| Compound | Symmetry | Case | Theory | Remark | Result |
|---|---|---|---|---|---|
| Cu4ZnAl | P-1 | - | DFT-r2SCAN | - | density 7.822 g/cm³; mean distance to the nearest neighbour 2.553 Å; lattice constant a 2.681 Å; lattice constant b 4.513 Å; lattice constant c 6.676 Å; mean distance from the Al site to its 12 nearest neighbours 2.590 Å |
| Ni2AuZn | P4/mmm | at 7.5 GPa | HISS | doubtful: the cell isn't fully relaxed | density of states within about 0.2 eV of the Fermi level 0.251 states/eV per atom; spin polarisation near the Fermi level -13.19 %; largest spin moment on one atom 0.994 μB |
| Ir4CuPd3 | Fmm2 | on the lattice of Ir4CuNi3 | BEEF-vdW | - | density of states within about 0.2 eV of the Fermi level 1.071 states/eV per atom |
| Li2HgSiSSe3 | P1 | P1 order with 50% unlike pairs | DFT-r2SCAN | - | electron effective mass 0.21 electron masses |